Computed values

With an optimally tuned hybrid with spin-orbit coupling, we obtain for strontium lanthanum telluride (SrLa2Te4) [I-42d] a calculated bandgap energy of 1.8 eV.